{"compound": "α-quartz germania", "system": "Ge-site Y paired with a H interstitial defect, charge 0, C1 symmetry, local vibrational mode: the highest of 4, mainly a stretch of O-H", "method": "r2SCAN", "harmonic vibrational frequency [cm-1]": 3439, "harmonic wavenumber for a supercell of 72 lattice sites with single-k-point sampling [cm-1]": 3357, "ω_harm (defect H → D) [cm-1]": 2505, "¹⁸O-labelled mode wavenumber in the harmonic approximation (label replacing one ¹⁶O at 0.98 Å from the H of the defect) [cm-1]": 3427}
{"compound": "GaAs (F-43m) with Tl on 1.56% of the Ga sites (3.4×10²⁰ cm⁻³)", "system": "periodic array of neutral dopants, at the undoped r2SCAN lattice", "method": "r2SCAN", "mean normal strain (ε_xx + ε_yy + ε_zz)/3 on freeing the cell [%]": 0.157, "linear lattice strain per unit dopant concentration [Å³]": 4.56}
{"compound": "W_5 on clean NiAl(110)", "system": "adsorption only, no surface reaction", "method": "r2SCAN+rVV10", "remark": "this method missed its lab check; rests on an intact structure that is metastable against reacting with the surface", "energy of the heaped or upright form relative to the flat-lying form [eV]": -0.44}
{"compound": "gaseous CuO", "system": "name: copper monoxide", "method": "r2SCAN-D4//ωB97X-D3(BJ)", "adiabatic electron affinity (AEA) [eV]": 1.75}
{"compound": "gaseous InCl3(NCMe)", "system": "name: (acetonitrile)trichloroindium", "method": "binary-encounter-Bethe (BEB) theory on G0W0 levels//ωB97X-D3(BJ)", "remark": "not checked against measurements", "total electron impact ionisation cross-section at 100 eV [Å²]": 20.0, "total electron impact ionisation cross-section at 200 eV [Å²]": 16.0, "total electron impact ionisation cross-section at 500 eV [Å²]": 9.45, "total electron impact ionisation cross-section at 1000 eV [Å²]": 5.76}
{"compound": "α-aluminum oxide", "space_group": "R-3c", "system": "Al-site Ga paired with Al-site Hf, charge 0, spin 1/2, about C3 symmetry, nucleus: Al with 6 O at 1.84 to 1.99 Å, 3.37 Å from the atom with the most spin, mean of 3 alike", "method": "DD-PBE0 on HSE06 geometries", "remark": "this charge is never the stable one; the isotropic part lacks core polarization", "isotropic ²⁷Al HFCC [MHz]": 3.73, "b(²⁷Al) = (A_∥ − A_iso)/2 [MHz]": 0.45}
{"compound": "As2Se3", "space_group": "C2/m", "system": "interstitial Al, in the growth that favours it most, with chemical potentials relative to the elements of -2.17 eV for Al", "method": "r2SCAN+rVV10 with HSE06 band edges + a hydrogenic model with r2SCAN's band mass", "remark": "a lower state may be missing; not checked against measurements", "charge-state 0 formation energy (E_F at the VB maximum) [eV]": 1.73}
{"compound": "clean (110) surface of tungsten", "system": "surface W atom (bonded to H and 10 W, and to C of the adsorbate; level with the adsorbate-free surface's top heavy atom) beside the adsorbed product of the step Cu(acac)2 → Cu(acac)* + acac*, surface coverage 0.88 nm⁻²", "method": "r2SCAN on r2SCAN+rVV10 geometries", "remark": "the product may have lower forms", "initial-state Bader charge of W (no core hole) [e]": 0.13, "W Bader charge (core-hole state, incl. hole charge) [e]": -0.46}
{"compound": "a single Mn adatom on Cu(100) under 3% of biaxial tension", "method": "RPBE", "remark": "the same calculation in r2SCAN+rVV10 missed its lab check on metal adatoms", "E_ad, free-atom reference (negative for exothermic adsorption) [eV]": -2.214}
{"compound": "polar orthorhombic (Pca21) HfO2 with Al on 3.12% of the cation sites and P on 3.12% of the cation sites", "system": "stress-free, one quasi-random Hf30AlPO64 cell", "method": "HSE06", "remark": "not checked against measurements; a more distorted form of the stress-free polar phase is lower", "unit-cell parameter a [Å]": 5.267, "lattice constant b [Å]": 5.027, "lattice constant c [Å]": 5.059}
{"compound": "Si(100)-(2×1) surface made up of H–Si–Si–NH2 dimers with all NH2 groups on one side of the row", "system": "band of the antisymmetric C-H stretch of CH3 bonded to Si (6 modes per cell) at the reacting site after the step N-H* + SiMe3(NMe2) → N-SiMe3* + HNMe2, slab model with a cell area of 1.2 nm²", "method": "r2SCAN+rVV10", "remark": "not checked against measurements; the product may have lower forms", "I_IR per cell (E ⊥ surface) [km/mol]": 23}
{"compound": "bare Ru(0001)", "system": "band of the Si-H stretch of SiH bonded to three Ru (one mode per cell) at the reacting site before the step SiH2* → SiH* + H* (earlier: SiH4 dissociates at its bond to H, then the fragment gives H to the face), 1.0 nm² cell", "method": "PBEsol", "remark": "not checked against measurements; one H had left the Si atom beforehand, which the equation doesn't show", "I_IR per cell (E ⊥ surface) [km/mol]": 32}
{"compound": "lone In adatom at a square-microfaceted A step on Rh(111)", "method": "r2SCAN+rVV10", "remark": "this method missed its lab check on metal adatoms; the slab's magnetism may be an artefact", "atomic adsorption energy at the ascending step edge, relative to the free atom (negative if bound) [eV]": -4.750}
{"compound": "diamond(111), with one H on each top C atom", "system": "band of the antisymmetric C-H stretch of CH3 bonded to N (the lower in wavenumber of 2 such; 6 modes per cell) at the reacting site after the step C-H* + Hf(NMe2)4 → C-Hf(NMe2)3* + HNMe2, 0.9 nm² cell", "method": "r2SCAN+rVV10", "remark": "the product may have lower forms", "average length of the bonds undergoing the stretching vibration [Å]": 1.102, "interatomic force constant along the bond axis, from the Cartesian Hessian [eV/Å²]": 27.1}
{"compound": "wurtzite gallium(III) nitride", "system": "Ga-site Ge paired with Ga-site Mg, charge 0, C1 symmetry, local vibrational mode: the 3rd highest of 4, in a phonon gap", "method": "HSE06 at r2SCAN's lattice", "remark": "its lab check passed, but had no case like this", "harmonic vibrational frequency [cm-1]": 370}
{"compound": "bare (010) face of beta-Ga2O3", "system": "C atom (bonded to H, O and 2 C) of intact adsorbed iPrOH, surface coverage 0.73 nm⁻²", "method": "r2SCAN on r2SCAN+rVV10 geometries", "remark": "the surface is metastable, as it has a lower form", "initial-state Bader charge of C (no core hole) [e]": 0.43, "C Bader charge (core-hole state, incl. hole charge) [e]": -0.57, "number of electrons gained by the adsorbate on core-hole formation from Bader analysis, which overestimates the charge transfer": 0.14}
{"compound": "gaseous IrCp(PMe3)", "system": "name: (cyclopentadienyl)(trimethylphosphine)iridium", "method": "binary-encounter-Bethe (BEB) theory on G0W0 levels//ωB97X-D3(BJ)", "remark": "not checked against measurements", "peak electron-impact total ionization cross section (TICS) [Å²]": 36.1, "E(σ_max) for electron-impact ionization [eV]": 66}
{"compound": "wurtzite AlN", "space_group": "P63mc", "system": "Ir on Al's site, net spin 2 μB at charge 0 and 3 μB at charge -1", "method": "r2SCAN", "remark": "such energies were too low in their lab check", "classical (Franck-Condon) emission energy for radiative electron capture at charge 0 [eV]": 1.28, "E_abs for electron photoemission to the conduction band from q = -1 (vertical) [eV]": 3.10, "photon energy of vertical emission on hole capture at charge -1, if radiative [eV]": 1.81, "vertical valence-band-to-defect transition energy, initial charge 0 [eV]": 3.62}
{"compound": "bulk NiF2", "space_group": "P42/mnm", "system": "etch reaction NiF2(s) + 2 pyridine(g) → NiF2(py)2(g) (py = pyridine)", "method": "RPBE//r2SCAN+rVV10", "remark": "only r2SCAN+rVV10 has a lab check's verdict; a structure isn't fully relaxed; another spin state is close in energy", "overall reaction energy per atom removed [eV]": -0.42}
{"compound": "α-quartz silicon dioxide", "space_group": "P3221", "system": "Si-site Mg paired with Si-site P, spin-polarized, total moment 1 μB at charge state 0 and 0 μB at charge state -1", "method": "r2SCAN", "generalised configuration coordinate offset ΔQ between the 0 and -1 charge states [amu^½ Å]": 1.92, "maximum atomic displacement between charge states 0 and -1 [Å]": 0.14}
{"compound": "a-Ga-Zn-O (Ga:Zn = 1:1) containing an F_i defect", "system": "site where it relaxes to a fluoride ion in the -1 charge state, F coordinated to Ga (1.85 Å) and Zn (2.06 Å), Fermi level at the CBM, relative to ½F2", "method": "HSE06", "remark": "a learned potential made the glass; not checked against measurements; one site in one model", "defect formation energy E^f[X^q] for q = -1 [eV]": -3.52}
{"compound": "lead-doped R3m InGaZnO4 with a dopant concentration of 3.1×10²¹ cm⁻³ (25% of the gallium sites)", "system": "crystalline, separate Ga and Zn layers, periodic dopants (q = 0), undoped r2SCAN cell, w/o SOC", "method": "TASK on r2SCAN geometries", "remark": "not checked against measurements; its carriers are neither clearly free nor bound; the conduction band edge is ill-defined", "ΔE on doping (lowest sublevel of the split CB edge, majority spin) [eV]": -1.625, "majority-spin spectral weight of the lowest CBM sublevel [%]": 60, "majority-spin energy shift due to doping of the second-lowest-lying level of the split conduction band bottom [eV]": 1.141, "majority-spin spectral weight of the second-lowest split conduction-band-edge level [%]": 38}
{"compound": "amorphous In-Ga-Zn oxide (In:Ga:Zn = 2:3:1)", "system": "metal with a share of the trapped electrons at interstitial H (charge -1; with two electrons trapped on metals)", "method": "r2SCAN ΔSCF", "remark": "not checked against measurements; a learned potential made the glass; some sites may ionize in a larger cell; some sites aren't minima in HSE06; some sites include a lasting rearrangement of the glass; most sites are probably less stable than at charge +1", "dispersion (1 s.d.) of indium 3d core-level shifts among the 33 such sites occupied by indium [eV]": 0.32}
{"compound": "Si substituting for the Ga of a Ga dangling bond with three N back-bonds near the interface of Si3N4 on the polar faces of GaN", "system": "distance from interface 1 0.6 Å, within GaN, (0001) Ga-face in contact with Si3N4", "method": "HSE06", "remark": "one site in one model", "nearest-neighbor distance of the Si atom, to N, charge state 0 [Å]": 1.882, "IAO partial charge on Si (charge state 0) [e]": 0.67}